r2SCAN ΔSCF on r2SCAN+rVV10 geometries gives a C atom (in C4H12NSi; bonded to 3 H and Si; one of 2 alike) of the adsorbed product of the step N-H* + SiMe2(NMe2)2 → N-SiMe2(NMe2)* + HNMe2 on β-Si3N4(0001) with 6.0 NH2 and 6.0 NH per nm² (coverage 0.67 per nm²) (remark: its lab check passed, but had no case like this; the product may have lower forms) an E_B(C 1s) (adsorbate-free surface E_vac = 0, calibrated to one experimental line) of 288.30 eV.